Simulation summary

According to DD-PBE0, interstitial hydrogen in amorphous indium gallium zinc oxide (In:Ga:Zn = 3:1:1) (EF at CBM, ½H2 as reference state, 168-atom structure no. 5) (remark: a learned potential made the glass; not checked against measurements; includes a lasting rearrangement of the glass) has a formation energy at the most stable site (charge -1, as a hydroxyl beside two trapped electrons) of -0.42 eV.
At the hybrid DFT (HSE06) level, interstitial hydrogen in amorphous indium gallium zinc oxide (In:Ga:Zn = 1:2:1) (EF at CBM, ½H2 as reference state, 171-atom structure no. 8) (remark: a learned potential made the glass; not checked against measurements; includes a lasting rearrangement of the glass) shows a formation energy at the most stable site (charge -1, as a hydroxyl beside two trapped electrons) of -0.80 eV.
At the HISS level, hydrogen interstitial in low-density a-InGaZnO4 with a density of 4.75 g cm⁻³ (EF at CBM, ½H2 as reference state, 168-atom structure no. 1) (remark: a learned potential made the glass; not checked against measurements) shows a formation energy at the most stable site (charge +1) of -0.48 eV and a formation energy at the most stable site (charge -1, counting only the hydride at -1) of -0.05 eV.
According to DD-PBE0, H at an interstitial site in amorphous In-Zn oxide (In:Zn = 5:1 at. ratio) (EF at CBM, ½H2 as reference state, 174-atom structure no. 1) (remark: a learned potential made the glass; not checked against measurements) has a formation energy at the most stable site (charge +1) of -1.23 eV and a formation energy at the most stable site (charge -1, counting only the hydride at -1) of 0.63 eV.
According to DFT (r2SCAN), missing oxygen atom in amorphous Ga-Zn oxide with an Ga-to-Zn atomic ratio of 1:2 (mean over samples, EF = Ec, versus ½O2) (remark: a learned potential made the glass; not checked against measurements) has a formation energy at the most stable site (charge +2) of 2.80 eV and a formation energy at the most stable site (charge 0) of 2.96 eV.
At the HSE06 (relaxed in HSE06) level, oxygen vacancy (V_O) in a-In2O3 (EF at CBM, ½O2 as reference state, 180-atom structure no. 1) (remark: a learned potential made the glass; not checked against measurements) shows a formation energy at the most stable site (charge +2) of 1.08 eV and a formation energy at the most stable site (charge 0) of 2.27 eV.
At the DFT (r2SCAN) level, interstitial H in amorphous In-Ga-Zn oxide (In:Ga:Zn = 1:4:1) (174-atom sample no. 7, Fermi level at the conduction band minimum, against ½H2) (remark: a learned potential made the glass; not checked against measurements; includes a lasting rearrangement of the glass) shows a formation energy at the most stable site (charge -1, as a hydroxyl beside two trapped electrons) of 0.61 eV.
At the HSE06 (relaxed in HSE06) level, interstitial hydrogen in amorphous indium gallium zinc oxide (In:Ga:Zn = 3:1:2) (EF at CBM, ½H2 as reference state, 168-atom structure no. 4) (remark: a learned potential made the glass; not checked against measurements; includes a lasting rearrangement of the glass) shows a formation energy at the most stable site (charge -1, as a hydroxyl beside two trapped electrons) of 0.06 eV.
According to HSE06 (relaxed in HSE06), interstitial H in amorphous In-Ga-Zn oxide (In:Ga:Zn = 4:1:1) (174-atom sample no. 7, Fermi level at the conduction band minimum, against ½H2) (remark: a learned potential made the glass; not checked against measurements) has a formation energy at the most stable site (charge -1, counting only the hydride at -1) of 0.55 eV.
At the HSE06 (relaxed in HSE06) level, H at an interstitial site in amorphous In-Zn oxide (In:Zn = 2:1 at. ratio) (EF at CBM, ½H2 as reference state, 168-atom structure no. 7) (remark: a learned potential made the glass; not checked against measurements) shows a formation energy at the most stable site (charge +1) of -1.39 eV and a formation energy at the most stable site (charge -1, counting only the hydride at -1) of 0.66 eV.
According to HSE06 (relaxed in HSE06), H at an interstitial site in amorphous In-Zn oxide (In:Zn = 1:1 at. ratio) (EF at CBM, ½H2 as reference state, 162-atom structure no. 3) (remark: a learned potential made the glass; not checked against measurements) has a formation energy at the most stable site (charge +1) of -1.32 eV and a formation energy at the most stable site (charge -1, counting only the hydride at -1) of 1.21 eV.
According to HSE06 (relaxed in HSE06), H at an interstitial site in amorphous Ga-Zn oxide (Ga:Zn = 1:1 at. ratio) (EF at CBM, ½H2 as reference state, 162-atom structure no. 5) (remark: a learned potential made the glass; not checked against measurements) has a formation energy at the most stable site (charge +1) of -0.29 eV, a formation energy at the most stable site (charge -1, counting only the hydride at -1) of 0.16 eV and a formation energy at the most stable site (charge -1, as a hydroxyl beside two trapped electrons) of -0.17 eV.
According to HSE06 (relaxed in HSE06), oxygen vacancy in amorphous In–Ga–Zn–O (In:Ga:Zn = 2:1:2) (EF at CBM, ½O2 as reference state, 161-atom structure no. 7) (remark: a learned potential made the glass; not checked against measurements) has a formation energy at the most stable site (charge 0) of 2.13 eV.
At the hybrid DFT (HSE06) level, interstitial H in amorphous Ga-Zn oxide (Ga:Zn = 2:1) (mean over samples, Fermi level at the conduction band minimum, against ½H2) (remark: a learned potential made the glass; not checked against measurements) shows a formation energy at the most stable site (charge +1) of -0.34 eV and a formation energy at the most stable site (charge -1, counting only the hydride at -1) of 0.05 eV.
At the HSE06 (relaxed in HSE06) level, interstitial H in amorphous Ga-Zn oxide (Ga:Zn = 5:1) (mean over samples, Fermi level at the conduction band minimum, against ½H2) (remark: a learned potential made the glass; not checked against measurements) shows a formation energy at the most stable site (charge +1) of -0.31 eV and a formation energy at the most stable site (charge -1, counting only the hydride at -1) of 0.21 eV.
At the hybrid DFT (HSE06) level, missing oxygen atom in amorphous In-Ga oxide with an In-to-Ga atomic ratio of 3:1 (EF at CBM, ½O2 as reference state, 180-atom structure no. 5) (remark: a learned potential made the glass; not checked against measurements; corrected for the glass's own relaxation) shows a formation energy at the most stable site (charge +2) of 0.90 eV.
According to HISS, interstitial H in amorphous In-Ga-Zn oxide (In:Ga:Zn = 3:2:1) (174-atom sample no. 8, Fermi level at the conduction band minimum, against ½H2) (remark: a learned potential made the glass; not checked against measurements; includes a lasting rearrangement of the glass) has a formation energy at the most stable site (charge -1, as a hydroxyl beside two trapped electrons) of -0.08 eV.
At the HSE06 (relaxed in HSE06) level, interstitial hydrogen in amorphous indium gallium zinc oxide (In:Ga:Zn = 2:1:3) (EF at CBM, ½H2 as reference state, 162-atom structure no. 7) (remark: a learned potential made the glass; not checked against measurements; includes a lasting rearrangement of the glass) shows a formation energy at the most stable site (charge -1, as a hydroxyl beside two trapped electrons) of -0.73 eV.
According to HISS, an O vacancy in amorphous In-Ga-Zn oxide (In:Ga:Zn = 2:3:1) (174-atom sample no. 5, Fermi level at the conduction band minimum, against ½O2) (remark: a learned potential made the glass; not checked against measurements) has a formation energy at the most stable site (charge +2) of 2.97 eV and a formation energy at the most stable site (charge 0) of 3.15 eV.
According to hybrid DFT (HSE06), oxygen vacancy (V_O) in a-Ga2O3 (EF at CBM, ½O2 as reference state, 180-atom structure no. 6) (remark: a learned potential made the glass; not checked against measurements; corrected for the glass's own relaxation) has a formation energy at the most stable site (charge +2) of 3.48 eV.
According to hybrid DFT (HSE06), oxygen vacancy in amorphous In–Ga–Zn–O (In:Ga:Zn = 10:1:1) (EF at CBM, ½O2 as reference state, 177-atom structure no. 1) (remark: a learned potential made the glass; not checked against measurements) has a formation energy at the most stable site (charge +2) of 1.49 eV and a formation energy at the most stable site (charge 0) of 2.49 eV.
At the DFT (r2SCAN) level, H at an interstitial site in amorphous Ga-Zn oxide (Ga:Zn = 1:5 at. ratio) (EF at CBM, ½H2 as reference state, 150-atom structure no. 1) (remark: a learned potential made the glass; not checked against measurements) shows a formation energy at the most stable site (charge +1) of -1.08 eV and a formation energy at the most stable site (charge -1, counting only the hydride at -1) of 0.30 eV.
According to HSE06 (relaxed in HSE06), oxygen vacancy in amorphous In–Ga–Zn–O (In:Ga:Zn = 4:2:3) (EF at CBM, ½O2 as reference state, 168-atom structure no. 2) (remark: a learned potential made the glass; not checked against measurements) has a formation energy at the most stable site (charge +2) of 1.83 eV and a formation energy at the most stable site (charge 0) of 1.98 eV.
At the DFT (r2SCAN) level, oxygen vacancy in amorphous In–Ga–Zn–O (In:Ga:Zn = 5:1:6) (EF at CBM, ½O2 as reference state, 162-atom structure no. 4) (remark: a learned potential made the glass; not checked against measurements; corrected for the glass's own relaxation) shows a formation energy at the most stable site (charge +2) of 1.91 eV.